DFT results

Formula & System & Theory & Remark & BE(Cu 2p3/2) relative to the Fermi edge with single-line experimental calibration [eV] & XPS chemical shift of Cu 2p3/2 from the substrate component [eV] \\
\hline
bare (100)-oriented copper surface & surface Cu atom (bonded to 8 Cu, and to N of the adsorbate; 0.3 Å above the adsorbate-free surface's top heavy atom) beside intact adsorbed SiMe3(NMe2), coverage 0.99 per nm² & RPBE ΔSCF on r²SCAN+rVV10 geometries & its lab check passed, but had no case like this & 932.32 & -0.49 \\